Simulation summary

Formula; Symmetry; System; measured; Theory; Remark; Result
(001) Mg8AuAl2 surface; No. 71; 7.1 Å film; -; r²SCAN+rVV10; doubtful: it includes the strain energy of another functional's geometry; surface energy per unit area 0.9 J/m^2
(100) ErPdAsP surface; No. 129; 3.9 Å film; -; GAM; -; E_vac − EF 4.1 eV
(11-20) Ta2AlC surface; No. 160; 9.2 Å film; bulk Ta2AlC (211 MAX phase, P63/mmc): band gap = 0 eV (a metal, no gap); DFT-PBEsol; -; calculated bandgap 0.0 eV
dihafnium selenide; No. 194; -; -; r²SCAN+SOC; doubtful: it includes the strain energy of another functional's geometry; formation energy from the elements -0.9 eV atom⁻¹
Ru2Si; Pnma; Mn substituting for Si, 1 in 8; -; revTPSS; doubtful: it includes the strain energy of another functional's geometry; substitution energy 1.5 eV
Ti2NbCN2; No. 107; -; -; PET-OMat-S (machine-learned potential); without LO-TO splitting; highest phonon wavenumber at q = 0 (without LO–TO splitting) 669 cm-1
Rb3NaRu2O8; No. 164; neutral V(Ru) defect, 42-atom cell, from the pure elements; -; DFT-r2SCAN; doubtful; energy of formation 10.2 eV
LaCo2BP; No. 107; -; -; rVV10; -; density of electronic states g(E) within roughly 0.4 eV on either side of the Fermi level 0.631 states/eV per atom